When Ba2SiN2Cl2 (C2/m) (at 2 GPa) is calculated with revPBE, the mean atomic volume is 25.9 Å³/atom.
When PbFCl-type ZrOS (uniaxial strain ∥ [110]: +2%) is calculated with DFT (PBEsol), the electron band mass is 0.41 m0.
When GeBi3SbTe7 (P3m1) ((0001)-plane biaxial strain: +2.4%, cell clamped out of plane) is calculated with DFT-LDA, the electron band mass is 0.12 m0.
We ran r2SCAN meta-GGA on hexagonal Na3Bi (P6_3/mmc) and found that its mean atomic volume is 29.5 Å³/atom.